Computed values

baddeleyite (ZrO2), Al incorporated on the Zr sublattice (Al_{Zr}), defect charge of -1 / HSE06 hybrid DFT / separation between aluminum and its 4th closest neighboring oxygen atom: 2.05 Å / spring constant along the line from aluminum to the 4th closest oxygen atom: -1.1 eV/Å² / separation between aluminum and its 5th closest neighboring oxygen atom: 2.06 Å / spring constant along the line from aluminum to the 5th closest oxygen atom: -1.7 eV/Å² / separation between aluminum and its 6th closest neighboring oxygen atom: 2.13 Å / spring constant along the line from aluminum to the 6th closest oxygen atom: -3.0 eV/Å²